{"formula": "amorphous InGaO_x (In/Ga = 1/2)", "case": "H on metal at an O vacancy holding two H (charge +2)", "xc": "LAK on r2SCAN geometries", "remark": "such values missed their lab check, which had only other elements; a learned potential made the glass; some sites aren't minima in HSE06; some sites include a lasting rearrangement of the glass", "mean magnitude of the ²H quadrupolar coupling constant C_Q over 8 sites [MHz]": 0.070, "minimum magnitude of the ²H quadrupolar coupling constant C_Q over 8 sites [MHz]": 0.039, "maximum magnitude of the ²H quadrupolar coupling constant C_Q over 8 sites [MHz]": 0.095, "standard deviation (1σ) of the magnitude of the ²H quadrupolar coupling constant C_Q over 8 sites [MHz]": 0.018, "⟨abs(C_Q)⟩ of ²H over 3 sites bonded to 1 Ga [MHz]": 0.080, "⟨abs(C_Q)⟩ of ²H over 3 sites bonded to 2 Ga [MHz]": 0.065}